{"formula": "Na/F co-doped SrTiO₃ perovskite (1 Na replacing Sr and 1 F replacing O per 8 f.u.)", "case": "lowest-energy configuration found, relaxed at zero stress, space group Cm, pseudocubic axes a ≤ b ≤ c, single domain, clamped, 0 K", "xc": "LDA", "remark": "the same calculation in r2SCAN+rVV10 missed its lab check; a very soft mode makes the permittivity uncertain along one axis; functionals disagree over twofold along one direction; the cell is polar, so this may be a frozen ferroelectric's response; omits the quantum motion that keeps real SrTiO3 non-polar", "mean static permittivity": 329, "static permittivity along a": 670, "static permittivity along b": 159, "static permittivity along c": 159}
{"formula": "A15 Mo3Pt", "sg": "Pm-3n", "case": "r2SCAN structure", "xc": "LAK + Boltzmann transport with a constant mean free path", "remark": "the same calculation in r2SCAN missed its lab check; the lattice has imaginary phonons at 295 K in one or more functionals", "ordinary weak-field Hall coefficient at 295 K (negative if electron-like) [×10⁻¹⁰ m³/C]": -0.344}
{"formula": "a-InGaZnO₄", "case": "O atom (bonded to 4 In; 3.83 Å from the defect) at interstitial H (charge -1; as a hydroxyl; nearest metals Ga at 2.6 Å, Zn at 2.6 Å, Zn at 2.7 Å, In at 3.0 Å and Ga at 3.2 Å)", "xc": "LAK on r2SCAN geometries", "remark": "such values missed their lab check; a learned potential made the glass; it may ionize in a larger cell; metals trap two of the electrons, and in HSE06 such forms are almost never as stable as charge +1; includes a lasting rearrangement of the glass", "quadrupole coupling C_Q of ¹⁷O [MHz]": -1.65}
{"formula": "amorphous indium-zinc oxide (1:3 In:Zn)", "case": "O atom (bonded to 4 Zn; 3.61 Å from the defect) at interstitial H (charge -1; as H on metal; nearest metals Zn at 1.7 Å, Zn at 1.7 Å, Zn at 2.5 Å, Zn at 2.7 Å and Zn at 2.8 Å)", "xc": "r²SCAN", "remark": "such values missed their lab check; a learned potential made the glass; usually not the lowest form at this charge", "quadrupole coupling C_Q of ¹⁷O [MHz]": 2.83, "field-gradient asymmetry η": 0.12}
{"formula": "Ni–Pd pair (neutral atoms, isolated)", "case": "lowest-energy state found, μ > 0 for Pd(δ+) polarity", "xc": "scalar-relativistic r2SCAN", "dipole moment (0.3 Å apart) [D]": 0.30, "dipole moment (0.35 Å apart) [D]": 1.33, "dipole moment (0.4 Å apart) [D]": 1.87, "dipole moment (0.45 Å apart) [D]": 2.45, "dipole moment (0.5 Å apart) [D]": 1.19, "dipole moment (0.6 Å apart) [D]": 2.76}
{"formula": "clean Mo(110)", "case": "reaction [C2H3N3]* + Mo(CO)6 → [C2H3N3]Mo(CO)5* + CO at a full inhibitor layer of 1,2,4-triazole (bound by triazole → C2H3N3*; 2.6 per nm²), at a gas pressure of 10 Pa, in a 1.54 nm² simulation cell", "xc": "transition-state theory on optB88-vdW//r2SCAN+rVV10", "remark": "not checked against measurements; from a constrained structure, not a true saddle; with estimated vibrations", "log10 of the rate constant of the reaction from the adsorbed state in s⁻¹ (250 °C)": 0.5}
{"formula": "aqueous cleavage of the Si-O bond of Si(OH)3-OB(OH)3⁻ (a cluster model of borosilicate glass) by F⁻", "case": "with 3 extra explicit water molecules and 1 M etchant, via an associative route", "xc": "LC-ωPBE-D3(BJ)/SMD//B3LYP-D4", "remark": "this method missed its lab check; in ωB97M-V/SMD it lies below a neighboring minimum, so is no barrier from that side; continuum solvation is poor at so high a charge", "Gibbs energy of the second transition state relative to the separated reactants (H transfer, 25 °C) [kJ/mol]": 78.2}
{"formula": "cubic AlP", "sg": "#216", "case": "intrinsic stacking fault on (111), repeat distance 44 Å", "xc": "r²SCAN", "remark": "not checked against measurements; a shift away from the gap comes only from the repetition", "computed band gap narrowing [eV]": -0.015, "valence band edge relative to the perfect crystal's [eV]": 0.024, "conduction band edge relative to the perfect crystal's [eV]": 0.039}
{"formula": "a-Al₂O₃ with OH coverage of 7.2 nm⁻²", "case": "C atom (bonded to O and 2 C; C-O 1.25 Å, C-C 1.39 to 1.54 Å) of intact adsorbed hexafluoroacetylacetone (enol), 0.90 nm⁻² coverage", "xc": "r2SCAN ΔSCF on r2SCAN+rVV10 geometries", "remark": "not checked against measurements; one small patch, and a learned potential made the glass; the surface is metastable, as it has a lower form; less sure, as electrons probably drifted into a level that the hole pulls down", "core-level C 1s binding-energy shift (relative to C bonded to O and 2 C in gaseous Hhfac, 1.23, 1.43 and 1.54 Å from its heavy neighbours) [eV]": -1.40, "final-state (screening) part of the C 1s shift (relative to C bonded to O and 2 C in gaseous Hhfac, 1.23, 1.43 and 1.54 Å from its heavy neighbours) [eV]": -1.33}
{"formula": "the gas-phase dissociation Ru(cod)(CO)2 → Ru(cod)(CO) + CO", "case": "cod: 1,5-cyclooctadiene", "xc": "B2GP-PLYP-D3(BJ)//ωB97X-D3(BJ)", "remark": "not checked against measurements", "bond dissociation energy at 0 K [eV]": 1.90}
{"formula": "WSi2", "sg": "I4/mmm", "case": "dissolved Ni, rich limits set by the pure elements or spontaneous vacancies, ignoring other compounds", "xc": "RPBE on r2SCAN geometries", "remark": "the same calculation in r2SCAN missed its lab check; may not be converged with the cell's size; this route is in doubt", "equilibrium activation energy of diffusion by W vacancies, from its most stable site (W-rich) [eV]": 9.98, "equilibrium activation energy of diffusion by Si vacancies, from its most stable site (W-rich) [eV]": 2.20, "equilibrium activation energy of diffusion by W vacancies, from its most stable site (Si-rich) [eV]": 7.97, "equilibrium activation energy of diffusion by Si vacancies, from its most stable site (Si-rich) [eV]": 2.92}
{"formula": "interstitial O in a stack of orthorhombic Hf0.5Zr0.5O2 between TiN(111) electrodes with 5.6 more O per nm²", "case": "1.2 Å from the outermost atomic plane of the electrode at interface 1, 6.3×10¹³ cm⁻²", "xc": "r²SCAN", "remark": "one site in one model; the defect moves or rebonds away from this site", "number of Bader electrons that the electrode gains from the defect": -0.01, "length of the O atom's shortest bond, to Hf [Å]": 2.04, "Bader charge of the O atom [e]": -1.39}